First-principles data

PBEsol ΔSCF on r2SCAN+rVV10 geometries gives a C atom (bonded to 3 H and Al, and to Cu of the surface) of intact adsorbed AlMe3 on bare Cu(111) surface (coverage 1.14 per nm²) (remark: not checked against measurements) a C 1s core-electron binding energy shift (ΔCEBE) relative to C attached to 3 H and Al in an isolated Al(CH3)3 molecule, once the adsorbate-free surface's work function is added of -1.11 eV. r2SCAN-D4/SMD//B3LYP-D4 predicts that the aqueous cleavage of the Si-O bond of Si(OH)3-OSiH3 (a cluster model of SiO2) by water (no further explicit waters, etchant at 1 mol/L, associative path) (remark: this method missed its lab check) has a G_rel of the reactant complex (RC) at 25 °C, with the infinitely separated reactants set to zero of 5.9 kJ mol⁻¹, a G_rel of the 1st TS (forming Si–O bond, 25 °C, zero at separated reactants) of 100.1 kJ mol⁻¹, a Gibbs free energy change for forming the intermediate adduct from the separated reactants at 25 °C of 95.2 kJ mol⁻¹, a G(TS2) − G(separated reactants) for Si–O bond breaking with H transfer at 25 °C of 133.9 kJ mol⁻¹ and a free energy of the product complex with respect to the isolated reactants at 25 °C of 26.7 kJ mol⁻¹. LAK on r2SCAN geometries gives a Zn atom (bonded to 4 O; 3.05 Å from the defect) at an O vacancy holding one H (charge -1; as H on metal; the missing O was bonded to 2 In and 2 Zn; nearest metals In at 1.3 Å, In at 1.7 Å, In at 2.8 Å, Zn at 3.8 Å and Ga at 3.8 Å) in In-Ga-Zn oxide (amorphous, 3:1:2 metal atomic ratio) (remark: such values missed their lab check; a learned potential made the glass; metals trap two of the electrons, and in HSE06 such forms are almost never as stable as charge +1) a ⁶⁷Zn quadrupolar coupling constant C_Q of 16.2 MHz. transition-state theory with Eckart tunneling on r2SCAN-D4//ωB97X-D3(BJ) gives gas-phase SiH2Cl2 activation by RhCl(CO) through oxidative addition to yield Rh(SiH2Cl)Cl2(CO) (remark: the same calculation in ωB97M-V missed its lab check on rates; a lower saddle may exist; needs a change of spin, so may be far slower; overstated, as the saddle lies below the reactants; may be far slower at low pressure) a base-10 logarithm of the bimolecular rate constant in cm³ molecule⁻¹ s⁻¹ for the singlet path at 100 °C in the high-pressure limit of -10.2, a base-10 logarithm of the bimolecular rate constant in cm³ molecule⁻¹ s⁻¹ for the singlet path at 200 °C in the high-pressure limit of -11.0, a base-10 logarithm of the bimolecular rate constant in cm³ molecule⁻¹ s⁻¹ for the singlet path at 300 °C in the high-pressure limit of -11.6 and a base-10 logarithm of the bimolecular rate constant in cm³ molecule⁻¹ s⁻¹ for the singlet path at 400 °C in the high-pressure limit of -12.0. harmonic transition-state theory on RPBE//rev-vdW-DF2 gives conversion of the ring species cyclo[C(CH3)CH2CH2CH2CH]* to cyclo[C(CH3)CH2CH2CHCH]* with release of H* onto Ir(111) a log10(k_rev/s⁻¹) at 300 °C, per site at unit coverages of 5.8 and a log10 of the probability of reaction per surface impingement from the gas at 300 °C of -11.4. DFT-PBEsol gives Ru cluster with 6 atoms on a free-standing MoS2 single layer containing V_S at one in 16 top S sites (unreacted with the surface) (remark: the same calculation in r2SCAN+rVV10 missed its lab check; the flat form isn't level) an energy of the heaped or upright form less the flat-lying form of -1.23 eV. RPBE//r2SCAN+rVV10 predicts that the reaction Co* + Hacac(g) → Co(acac)(g) + 0.5 H2(g) at the added Co atom (originally bonded to 3 Co) on Co(0001) with an adatom (1.31 nm² cell) (remark: not checked against measurements) has a total reaction energy per atom removed of 1.82 eV. r2SCAN + a wind-force scattering model gives the jump of one matrix ruthenium atom into an adjacent vacant ruthenium site in Ru2Si (ruthenium silicide) (Pnma) (2.73 Å jump with fractional vector 0.15, 0, -0.35, from the 4c Ru site whose nearest neighbor is Si at 2.45 Å to the 4c Ru site whose nearest neighbor is Si at 2.44 Å) (remark: this method missed its lab check; the calculated sign isn't robust; its sign is often wrong in transition metals) an electromigration wind-force coefficient K, Z*_wind × ρ, with j parallel to the jump vector (negative = force in the direction of electron flow) of -34 micro-ohm cm and an electromigration wind coefficient K, ρ × Z*_wind, with j ∥ c (negative = force in the direction of electron flow) of -54 micro-ohm cm. CCSD(T)//ωB97X-D3(BJ) predicts that the gas-phase formation of NbCl4I and HCl from NbCl5 and HI by protonolysis (remark: the same calculation in ωB97M-V missed its lab check on transition metals' reaction enthalpies) has an enthalpy of reaction at 298 K of -0.4 kJ mol⁻¹. r2SCAN ΔSCF on r2SCAN+rVV10 geometries gives an O atom (in C5H8O2; bonded to C, and to Si of the surface; accepting an H bond from O) of reacted acetylacetone (enol) (turned into C6H11O2 (with CH3 from the slab, on Si)) on α-cristobalite SiO2(101) with 2.4 OSiMe3 and 2.4 OH per nm² (coverage 0.61 per nm²) (remark: its lab check passed, but had no case like this; one of several forms of this termination; other products may be lower) an O 1s binding energy (referenced to the vacuum level of the adsorbate-free surface, calibrated to one measured line) of 536.60 eV, an EB(O 1s) − EB(substrate O 1s) of -0.66 eV, an O 1s BE shift from the substrate line (initial-state part only) of -0.28 eV and an O 1s XPS shift due to final-state effects, measured from the substrate's own peak of -0.38 eV. DFT-PBEsol predicts that an isolated surface vacancy on fcc-Rh(110) (in a larger cell of 160 sites, ideal cut) (remark: the same calculation in r2SCAN missed its lab check on pure metals' adatoms) has a hopping barrier along [-110] of 1.26 eV and a migration energy perpendicular to [-110] of 1.63 eV. optB88-vdW//rev-vdW-DF2 predicts that Zn(C2H5)(acac) adsorbed on Ru(0001) (acac: acetylacetonate) (remark: the same calculation in rev-vdW-DF2 missed its lab check on binding energies) has a harmonic Gibbs free energy of adsorption at 10 Pa and 200 °C of -0.99 eV, a harmonic Gibbs free energy of adsorption at 10 Pa and 300 °C of -0.66 eV and a harmonic Gibbs free energy of adsorption at 10 Pa and 400 °C of -0.34 eV.